Crystal, Space group, System, Functional, Remark, Result
polar o-ZrO2 with 12.5% of the cations replaced by Ce, -, "(111) film at 0% biaxial strain, one quasi-random Zr28Ce4O64 cell, lowest unconstrained path found for polarization reversal in 32 formula units", r²SCAN+rVV10, not checked against measurements, ferroelectric switching barrier 21.0 meV per formula unit
4H-SiC, -, "rhenium substituting for silicon (Re_Si), 4H polytype, charge +1, spin 1, on the quasi-cubic site of Si, about C3v symmetry, nucleus: C with 4 Si at 1.87 to 1.90 Å, 4.75 Å from the atom with the most spin, mean of 6 alike", r²SCAN on HSE06 geometries, -, spin density integrated over the atom's Voronoi cell 0.003 electrons
amorphous oxide with a metal composition of In:Ga:Zn = 2:1:3, -, "O atom (neighbours Zn at 2.04 Å (which has 5 O), In at 2.07 Å (4 O), In at 2.12 Å (5 O), Zn at 2.14 Å (5 O); 2.73 Å from the defect) at an O vacancy (charge 0; the missing O was bonded to 2 In and 1 Zn; nearest metals In at 1.7 Å, In at 2.2 Å, Zn at 2.4 Å, In at 3.0 Å and In at 3.1 Å), 1 eV broadening, energy scale calibrated to ZnO's measured peak", LAK with a full core hole on r²SCAN geometries, such values missed their lab check; a learned potential made the glass, "O K-edge onset energy (σ = 0.25 Mb) 531.04 eV; O K-edge XAS centroid (528–548 eV) 538.40 eV; O K-edge XAS peak position (1st of 4 peaks) 533.3 eV; position of the 2nd of 4 oxygen K-edge absorption peaks 535.6 eV; O K-edge absorption peak energy (3rd of 4 peaks) 538.1 eV; E_peak (O K-edge XAS, peak 4 of 4) 542.5 eV"
2H-MoS2, -, "carbon-carbon pair (C_S–C_S), 2H polytype, at the measured lattice, charge -2, D3h symmetry, local vibrational mode: the 2nd highest of 4, shared by the defect's C and C, 2-fold degenerate", r²SCAN, -, vibrational frequency in the harmonic approximation 703 cm-1; harmonic LVM frequency ω of the doubly ¹³C-labeled defect (both ¹²C replaced) 679 cm-1
diamond cubic Si, Fd-3m, "interstitial Y, charge +3, atom: Y with 10 Si at 2.60 to 2.86 Å, part of the defect", r²SCAN ΔSCF, "such values missed their lab check, which had only other elements; one k-point can split like atoms by about 0.3 eV", initial-state Y 3d binding-energy shift with respect to the Y_Si defect with charge -1 0.43 eV
first reaction intermediate formed when HF breaks the Mo-O bond of MoO2(OH)-OMoO2OH (a model cluster for MoO3) in water, -, "6 further explicit waters, etchant at 1 mol/L, a path on which the metal first binds the new group; at this point: with the bond whole and a new group other than water on the metal", ωB97M-V/SMD//B3LYP-D4, -, Wiberg bond index of the Mo–O bond to the leaving group 0.85; IAO charge on the central Mo atom 1.92 e; q_IAO(leaving O) -0.80 e; WBI of the newly formed Mo–F bond 0.54
V_O near the SiO2/4H-SiC(11-20) interface, -, "0.0 Å into the amorphous SiO2 from interface 1, total charge +1, reaction: Si-H-Si → Si-Si + H on a nearby anion", r²SCAN, one path at one site in one model; only H's modes are counted; not checked against measurements, "ΔE_ZPE‡ (forward, H) -0.067 eV; forward-barrier shift from zero-point motion with deuterium -0.047 eV; zero-point energy correction to the reverse barrier for hydrogen -0.153 eV; ΔE_ZPE,rev (D) -0.108 eV; ZPE(final state) − ZPE(initial state), H isotope 0.086 eV; zero-point energy correction to the reaction energy, with deuterium 0.061 eV"
gas-phase reaction CH2CCHCHCHCCH → CHCCHCCHCCH + H2, -, -, PBE0-D3(BJ), -, TS imaginary mode frequency (absolute value) 1134 cm-1; shortest C-H distance in the transition state (breaking bond) 1.575 Å; longest C-H distance in the transition state (breaking bond) 1.600 Å; dTS(H–H) of the forming bond 0.918 Å
"rutile TiO2, clean (110) surface", -, "ordered monolayer of the carboxylic acid C13H10O2 (R-COOH → RCOO* + H*, R = biphenyl-4-yl, H* on a surface anion)", optB88-vdW on rev-vdW-DF2 geometries, "this kind of calculation missed its lab check; sensitive to the slab's thickness; at one density or more, not every molecule is bonded to the surface; at one density or more, protons moved, so the layer isn't quite the equation's product", "energetically most favorable coverage on a per-molecule basis (out of 2.61, 3.49 and 5.23) 2.61 molecules/nm²"
gaseous [ZnCl2]2, -, name: zinc dichloride dimer, binary-encounter-Bethe (BEB) theory on Hartree-Fock orbitals with an ωB97M-V threshold, this method missed its lab check, peak electron-impact TICS 16.4 Å²
"slab model of the orthorhombic Pca21 Hf0.5Zr0.5O2 (111) surface (free-standing, 5 cation layers)", -, "polar axis c, Hf and Zr in alternate planes, at -1.5% biaxial strain, bare", r²SCAN on r²SCAN+rVV10 geometries, not checked against measurements; it may have no barrier to the lower form; only metastable, "difference in vacuum energy level, positively poled face minus negatively poled face -2.16 eV"
hydroxylated (-111) surface of monoclinic ZrO2 with 4.5 bridging OH groups per nm², -, "band of the O-H stretch of OH bonded to Hf and two Zr (one mode per cell) at the reacting site after the step O-HfCl3* + H2O → O-HfCl2(OH)* + HCl (earlier: HfCl4 binds at O-H and loses Cl as HCl), 1.3 nm² cell", r²SCAN+rVV10, such values missed their lab check in r2SCAN+rVV10; the product may have lower forms, vibrational frequency in the harmonic approximation 3731 cm-1; 0→1 transition wavenumber (Morse oscillator estimate) 3545 cm-1; harmonic frequency ω of the deuterated analog (D for H) 2714 cm-1